First-principles data

Crystal & Space group & Method & Mixing enthalpy with respect to F-43m ZnS and F-43m HgS [meV atom⁻¹] \\
\hline
tetragonal ordered Zn0.5Hg0.5S & P-4m2 & SCAN+rVV10 & 16.52 \\